{"formula": "the reaction HCOOH* → COOH* + H* on Ir(211) precovered with 9.1 CO per nm²", "case": "1.09 nm² cell", "xc": "harmonic transition-state theory on RPBE//rev-vdW-DF2", "remark": "the reactant is unbound in this method, so this means little", "log10 of the forward rate constant in s⁻¹ (200 °C)": 3.9, "log10 of the forward rate constant in s⁻¹ (300 °C)": 5.4, "log10 of the forward rate constant in s⁻¹ (400 °C)": 6.5}
{"formula": "Cp(ads) → cyclo[CCHCHCHCH](ads) + H(ads) on the Rh(100) surface", "xc": "harmonic transition-state theory on rev-vdW-DF2", "remark": "this method missed its lab check on barriers", "log10 of the forward rate constant in s⁻¹ (200 °C)": 0.3, "log10 of the forward rate constant in s⁻¹ (300 °C)": 2.5, "log10 of the forward rate constant in s⁻¹ (400 °C)": 4.1, "log10 of the backward rate constant in s⁻¹ (300 °C, per site at unit coverages)": 8.4}
{"formula": "the reaction MoO2F2* → MoO2F* + F* on Mo(110) precovered with 7.1 CH3 per nm²", "case": "1.12 nm² cell", "xc": "harmonic transition-state theory on RPBE//rev-vdW-DF2", "remark": "the barrier may be too high, as the path starts above the reactants' lowest state; the saddle has no imaginary mode on a rigid slab; may be too fast, as any rise to the separated fragments isn't counted", "log10 of the forward rate constant in s⁻¹ (200 °C)": 1.9, "log10 of the forward rate constant in s⁻¹ (300 °C)": 3.8, "log10 of the forward rate constant in s⁻¹ (400 °C)": 5.2, "log10 of the reaction probability per collision from the gas (300 °C, if the layer doesn't block it)": -8.2}
{"formula": "SiH4* dissociation to SiH3* + H* on F/Ru(0001) with 11.8 F atoms/nm²", "case": "1.02 nm² cell", "xc": "harmonic transition-state theory on RPBE//rev-vdW-DF2", "remark": "the barrier may be too high, as the path starts above the reactants' lowest state; the layer rearranges into a higher form than its reference, and a lower one may exist; a lower path, on which other bonds change too, may exist; the barrier may be too low, as DFT didn't follow the whole path", "log10 of the forward rate constant in s⁻¹ (200 °C)": 0.7, "log10 of the forward rate constant in s⁻¹ (300 °C)": 2.9, "log10 of the forward rate constant in s⁻¹ (400 °C)": 4.5}